Simulation summary

Calculations on As5BIn4 in I-4 with r2SCAN yield a density of 5.673 g cm⁻³, a mean NN distance of 2.368 angstrom, a cell length a of 9.184 angstrom, a lattice parameter c of 5.863 angstrom and an average distance from the B site to its 4 nearest neighbors of 2.122 angstrom.
Calculations on GeHfO4 in C2/m with HSE06 yield a density of 6.801 g cm⁻³, a mean NN distance of 1.832 angstrom, a cell length a of 12.00 angstrom, a unit cell dimension b of 3.865 angstrom, a lattice parameter c of 7.136 angstrom and a β (conventional cell) of 111.6 °.
Calculations on Cs2KLa3Se3Te3 in P1 with r2SCAN yield a density of 4.759 g cm⁻³, a mean NN distance of 3.224 angstrom, a cell length a of 7.988 angstrom, a unit cell dimension b of 7.993 angstrom, a lattice parameter c of 8.829 angstrom and a mean nearest-neighbour (NN) distance of tellurium for a coordination number of 3 of 3.265 angstrom.
Calculations on In in Im-3m with PBEsol yield a density of 7.410 g cm⁻³, a mean NN distance of 3.221 angstrom, a cell length a of 3.720 angstrom and a mean nearest-neighbour (NN) distance of indium for a coordination number of 8 of 3.221 angstrom. As measured, In (distorted ccp, I4/mmm) has a density of 7.31 g/cm³.